Computed values

r2SCAN gives VTaAl6 (P4/mmm, no. 123) (remark: doubtful: the average over energy may be far from the value at the Fermi level itself, and can even change the other way) a density of states within about 0.2 eV of the Fermi level of 0.154 states/eV per atom.